Simulation summary

compound; space group; system; functional; remark; result
non-crystalline SiO2 carrying 4.1 OH per nm² of surface; -; "N atom (in C2H6NSn; bonded to 2 C and Sn) of the adsorbed product of the step O-H* + (O)2Sn(NMe2)2* → (O)3Sn(NMe2)* + HNMe2 (earlier: Sn(NMe2)4 binds at O-H and loses NMe2 as HNMe2, then the grafted group loses NMe2 as HNMe2 to another O-H), coverage 0.69 per nm²"; r2SCAN ΔSCF on r2SCAN+rVV10 geometries; "not checked against measurements; one small patch, and a learned potential made the glass; the surface is metastable, as it has a lower form; the product may have lower forms"; "ΔBE(N 1s) relative to N bound to 2 C and Sn in TDMASn vapor 0.97 eV; initial-state contribution to the N 1s core-level shift relative to N bonded to 2 C and Sn in gas-phase Sn(NMe2)4 1.49 eV; final-state (screening) part of the N 1s shift (relative to N bonded to 2 C and Sn in gaseous Sn(NMe2)4) -0.52 eV"
clean (100)-oriented TiN surface; -; "C atom (bonded to F and 2 C; one of 2 alike) of intact adsorbed hexafluorobutadiene, coverage 0.86 per nm²"; PBEsol ΔSCF on r2SCAN+rVV10 geometries; "not checked against measurements; partly dissociated, with a bond stretched by over 18%; at best metastable, as a reacted form is lower"; core-level C 1s binding-energy shift (relative to C bonded to 2 C and F in gaseous C4F6, after adding the adsorbate-free surface's work function) -4.70 eV
2H-WS2; -; Gd_W; DD-RSH-CAM; this method missed its lab check; max. stable charge state q 0.00 e
a-InGaZnO (In:Ga:Zn = 1:1:4); -; "O atom (bonded to 1 In, 1 Ga and 1 Zn; 3.72 Å from the defect) at interstitial H (charge -1; as H on metal; nearest metals Ga at 1.6 Å, In at 2.2 Å, Zn at 2.5 Å, In at 3.4 Å and Ga at 3.5 Å)"; r2SCAN; "such values missed their lab check; a learned potential made the glass; usually not the lowest form at this charge; includes a lasting rearrangement of the glass"; "¹⁷O QCC (C_Q) 4.16 MHz; quadrupolar asymmetry 0.61"
reaction between surface-bound CoCl2 and Al that leaves AlCl and CoCl adsorbed on a CoAl(110) surface terminated by both aluminum and cobalt; -; -; harmonic transition-state theory on RPBE//rev-vdW-DF2; "the saddle is only one stage's, and another may be higher; a lower minimum lies just before the saddle; DFT didn't follow the whole path"; "log10(k_f/s⁻¹) at 200 °C, per site at unit coverages 13.0; log10(k_f/s⁻¹) at 300 °C, per site at unit coverages 13.1; log10(k_f/s⁻¹) at 400 °C, per site at unit coverages 13.1"
layer of OH adsorbed on the silicon-terminated (021) face of ZrSi2 (indexed with c < a < b); -; 0.92 nm² cell; rev-vdW-DF2; "the surface itself rearranges; at best metastable in rev-vdW-DF2; lies above a mixture of thinner and denser layers in rev-vdW-DF2; may be far too high, as forms that rebuild the surface were set aside"; "WF at 16.4 per nm² 3.46 eV; average Bader charge per adsorbate at a coverage of 16.4 nm⁻² -0.81 e"
model native oxide of Cu: Cu2O(100), bridging OH coverage 5.6 per nm²; -; "H2 adsorbed on a full inhibitor layer of acetylacetone (enol) (bound by Hacac + OH* → C5H7O2* + H2O; 2.8 per nm²), 1.43 nm² cell, gas at 10 Pa"; transition-state theory on r2SCAN+rVV10; this method missed its lab check on layers' densities and losses; log10 of the fractional coverage of physisorbed or chemisorbed intact molecules in equilibrium with the gas at 250 °C, not counting reactions -7.5
1.85 at.% C-substituted Ge (Fd-3m, impurity density 8.1×10²⁰ cm⁻³); -; periodic array of neutral dopants, at the undoped r2SCAN lattice, no spin-orbit coupling, conduction band edge taken at L; TASK on r2SCAN geometries; "not checked against measurements; the doped cell is a semimetal"; "ΔE_VBM (doped minus undoped, host cores aligned) -0.020 eV; valence-band-edge spectral weight after doping 97 %; projection of the VBM state onto C 1.2 %; change in CBM energy due to doping, with the host atom cores as reference -0.296 eV; conduction-band-edge spectral weight after doping 65 %; C-projected weight of the conduction-band edge 7.4 %"
the gas-phase dissociative ionization e⁻ + Hf(OMe)4(PH3) → Hf(OMe)3(PH3) + OCH3⁺ (rearranged) + 2 e⁻; -; -; B2GP-PLYP-D3(BJ)//ωB97X-D3(BJ); not checked against measurements; thermochemical threshold E_th(0 K) 12.27 eV
H at the Σ11 (113)[1-10] symmetric tilt grain boundary in fcc Cu; -; interstitial, 3.14 solute atoms per nm²; LAK + Landauer transport; the same calculation in r2SCAN missed its lab check on pure metals' clean boundaries; "solute-induced increase in specific grain boundary resistance 0.0679 fΩ m²; ASR (area-specific resistance) 0.135 fΩ m²; 1 − T̄ (T̄ = mean electron transmission probability) 13.2 %; areal Landauer conductance 0.9824 ×10¹⁵ S/m²"
low-density amorphous InGaZnO4 (4.75 g/cm³); -; "Ga atom (bonded to 4 O; 2.64 Å from the defect) at interstitial H (charge +1; as a hydroxyl; nearest metals Zn at 2.4 Å, Ga at 2.5 Å, Ga at 2.6 Å, In at 2.8 Å and In at 3.0 Å)"; r2SCAN; "such values missed their lab check; a learned potential made the glass; includes a lasting rearrangement of the glass"; "C_Q (e²qQ/h) of ⁷¹Ga -16.7 MHz; quadrupolar asymmetry 0.77"
a-InGaZnO (In:Ga:Zn = 3:1:2); -; "In atom (bonded to 6 O; 3.42 Å from the defect) at an O vacancy (charge +2; the missing O was bonded to 3 In and 1 Zn; nearest metals Zn at 1.9 Å, In at 2.3 Å, In at 2.4 Å, In at 2.6 Å and In at 3.4 Å)"; r2SCAN; "such values missed their lab check, which had only other elements; a learned potential made the glass; includes a lasting rearrangement of the glass"; "C_Q(¹¹⁵In) 238 MHz; quadrupolar asymmetry 0.28"
gaseous Cr(acac); -; name: (acetylacetonato)chromium; ωB97M-V//ωB97X-D3(BJ); -; "Cr 3d contribution to the orbital from which the electron is removed in vertical ionisation 74 %; O 2p contribution to the orbital from which the electron is removed in vertical ionisation 18 %; proportion of the orbital vacated on vertical ionisation lying outside the occupied shells of the free atoms 4 %; RMS radius of the vertically ionized orbital 1.4 Å"
a shorted capacitor of tetragonal (P4mm) PbTiO3 (001) between SrO-ended SrRuO3(001) electrodes; -; 17 cation planes thick, ending in TiO2, cubic perovskite SrRuO3 strained to fit the film, abrupt single-domain model, with Al in place of all the outermost cations at its top interface, polarized toward the top interface, reached by spontaneous reversal from the opposite polarity; RPBE on r2SCAN+rVV10 geometries; "the same calculation in HSE06 missed its lab check; sensitive to spin; carriers spilled into the film in r2SCAN+rVV10, so barriers and fields reflect a pinned band edge, not the interface"; "electron Schottky barrier height with polarization pointing away from the interface 1.73 eV; electron barrier Φ_e at the interface with positive bound polarization charge 0.81 eV; hole barrier Φ_h at the interface with negative bound polarization charge 0.02 eV; hole injection barrier at the electrode to which the polarization points 0.94 eV"
Al8Mo3; C2/m; Cl_i, cell with β = 101°; PBEsol + defect scattering theory; "not checked against measurements; only the initial slope, as a whole at.% may add far less; may not be converged with the cell's size"; isotropic average of the dilute-limit defect resistivity per at.% 14000 μΩ cm per at.%
SiF3CH3 adsorbed on Si-terminated MnP-type RhSi(011) (axes b < a < c); -; -; rev-vdW-DF2; -; "carbon–hydrogen bond length in the adsorbate 1.10 Å; carbon–silicon bond length in the adsorbate 1.83 Å; largest Si-F bond length inside the adsorbate 1.60 Å"
AlOF in amorphous form; -; reaction AlI2* + F* + HI(g) → AlI3* + HF(g) at a top Al atom (originally bonded to 4 F and 2 O), in a rebuilt form of the surface, 1.39 nm² cell; HSE06-D3(BJ)//r2SCAN+rVV10; "not checked against measurements; a state may be metastable; one site of one small amorphous model"; ΔE of ligand uptake 1.26 eV
elementary step RhF* → Rh* + F* on Rh(111) in the presence of 23.8 preadsorbed B* per nm²; -; 1.01 nm² cell; harmonic transition-state theory on r2SCAN+rVV10//rev-vdW-DF2; "the same calculation in rev-vdW-DF2 missed its lab check on clean surfaces' barriers; the surface itself rearranges; a bond is so stretched that an adsorbate may be little more than its pieces; the layer rearranges into a lower form than its reference; the layer has a lower arrangement that the search missed; the saddle has no imaginary mode on a rigid slab; counts from the reactant's rearranged layer; the slab's lower magnetic state isn't used"; "log10(k_1/s⁻¹), forward step, T = 200 °C 10.6; log10(k_1/s⁻¹), forward step, T = 300 °C 10.9; log10(k_1/s⁻¹), forward step, T = 400 °C 11.2"
β-Si3N4(0001) with surface densities of 6.0 NH2/nm² and 6.0 NH/nm²; -; etch step (*N)2(*NH)SiF + MeOH(g) → (*N)2SiF(OCH3)···*NH2 (MeOH adding across the Si-N back bond (to *NH)), 1.50 nm² cell; transition-state theory on HSE06-D3(BJ)//r2SCAN+rVV10; r2SCAN+rVV10 missed its lab check on barriers; "log10 of the rate in s⁻¹ at which a free site reacts over the barrier with the gas at 1 Torr, 25 °C -23.7; log10 of the rate in s⁻¹ at which a free site reacts over the barrier with the gas at 1 Torr, 250 °C -13.1; log10 of the rate in s⁻¹ at which a free site reacts over the barrier with the gas at 1 Torr, 600 °C -7.2; log10(k/s⁻¹) from the adsorbed state at 25 °C -19.9; log10(k/s⁻¹) from the adsorbed state at 250 °C -6.4; log10(k/s⁻¹) from the adsorbed state at 600 °C 0.8"
amorphous In-Ga-Zn oxide (In:Ga:Zn = 2:1:1); -; "Zn atom (bonded to 4 O; 3.86 Å from the defect) at interstitial H (charge -1; as H on metal; nearest metals Ga at 1.6 Å, Zn at 2.4 Å, In at 2.7 Å, In at 3.3 Å and In at 3.3 Å)"; r2SCAN; "not checked against measurements; a learned potential made the glass; usually not the lowest form at this charge; without the cell's charged background, about 0.2 eV higher per unit of positive charge; with the core hole its sign may differ"; "initial-state Zn 1s core-level shift (CLS) from the mean Zn binding energy in the defect-free film -0.10 eV; initial-state zinc 1s core-electron binding energy minus that of the same atom without the defect 0.13 eV"
gaseous AlH(OH2); -; name: aquahydridoaluminium; ωB97M-V without VV10//ωB97X-D3(BJ); a structure keeps a stray imaginary mode; molecular dipole moment 4.52 D
amorphous SiO2 network averaging 1/6 OH group per Si atom (model stoichiometry Si36O75H6); -; one N2 molecule; transition-state theory on PBE0-D3(BJ) on r2SCAN+rVV10 geometries; "not checked against measurements; the glass is a bond-switching model; uncertain by an order of magnitude or more; a real film may be far more permeable; in some cells the top is approximate, as no saddle converged, or the barrier is only a lower bound for its path"; "log10 of the permeability coefficient in mol/(m·s·Pa) at infinite dilution and 25 °C, median over 5 simulation cells -29.8; log10 of the permeability coefficient in mol/(m·s·Pa) at infinite dilution and 200 °C, median over 5 simulation cells -24.2; log10 of the permeability coefficient in mol/(m·s·Pa) at infinite dilution and 400 °C, median over 5 simulation cells -21.3"
the aqueous reaction H3PO4 + Si(OH)3(OSiF2(OSi(OH)3)) → SiF2(OSi(OH)3)(OP(O)(OH)2) + Si(OH)4; -; undissociated molecules at 1 mol/L in pure water, no explicit solvent; PBE0-D3(BJ)/SMD//B3LYP-D4; checked against only a few measurements; ΔG at 25 °C 14.0 kJ mol⁻¹
wurtzite ZnO with Cd on 25% of the cation sites; -; (0001) film at +2% biaxial strain, one quasi-random Zn36Cd12O48 cell; r2SCAN; not checked against measurements; "ε_11^S (static, ⊥ c) 10.09; static dielectric constant along c at fixed strain 11.29"
wurtzite ZnO; -; Li_Zn–Va_O pair, charge -1, atom: O with 1 Li at 1.90 Å and 3 Zn at 1.93 to 1.94 Å, 1.9 Å from the defect; HSE06 ΔSCF on r2SCAN geometries; such values missed their lab check; O 1s core-level shift relative to the perfect crystal -0.92 eV
the reaction SiHI* → SiI* + H* on Ru/Si-terminated CsCl-type RuSi(110); -; -; RPBE//rev-vdW-DF2; -; activation energy (E_a) relative to the adsorbed reactant state 0.32 eV
fragmentation of gaseous CoOF2⁺ to CoOF⁺ and a neutral F atom; -; -; ωB97M-V//ωB97X-D3(BJ); "not checked against measurements; unsure, as CCSD(T) disagrees; spin-contaminated; lacks the spin-orbit correction; a ground state's spin is unsure"; 0 K dissociation energy 2.28 eV
gas-phase negative ion formation via e⁻ + SO(OH) → S(OH)⁻ + O; -; -; B2GP-PLYP-D3(BJ)//ωB97X-D3(BJ); not checked against measurements; thermochemical threshold E_th(0 K) 3.35 eV
amorphous Al2O3 with 7.2 OH per nm², carrying the product of O-H* + WCl5 → O-WCl4* + HCl; -; H2 adsorbed, 1.11 nm² cell, gas at 10 Pa; transition-state theory on rev-vdW-DF2//r2SCAN+rVV10; "not checked against measurements; one patch of a glass that a learned potential made; the precursor's own reaction is doubtful; the slab has a lower form"; log10 of the fractional coverage of physisorbed or chemisorbed intact molecules in equilibrium with the gas at 250 °C, not counting reactions -10.5
dissociation of SiClN(C(CH3)(NCH(CH3)2))(CH(CH3)2)* into iPr-amd* and SiCl* on Si-terminated CoSi2(111); -; iPr-amd: N,N'-diisopropylacetamidinate; optB88-vdW//rev-vdW-DF2; the same calculation in rev-vdW-DF2 missed its lab check; activation energy (E_a) relative to the adsorbed reactant state 1.27 eV
C; Fd-3m; recoiling C atom, bonded to 4 C, 184-atom cell at 0 K, kicked along [-1 -0.32 -0.49], 54° from pointing at a bonded neighbour, on a line that passes 0.4 Å from the C atom 2.9 Å ahead, one trajectory after a recoil of 42.8 eV; r2SCAN molecular dynamics; -; "kinetic energy of the primary knock-on atom at 2.15 fs 37.42 eV; kinetic energy of the primary knock-on atom at 3.47 fs 32.23 eV; kinetic energy of the primary knock-on atom at 4.88 fs 27.79 eV; kinetic energy of the primary knock-on atom at 7.48 fs 20.17 eV; kinetic energy of the primary knock-on atom at 11.21 fs 4.42 eV; kinetic energy of the primary knock-on atom at 15.86 fs 1.55 eV"
the gas-phase reaction YCp3 + NH3 → YCp2(NH2) + CpH; -; -; r2SCAN-D4//PBE0-D3(BJ); not checked against measurements; ΔrH(298 K) 83.1 kJ mol⁻¹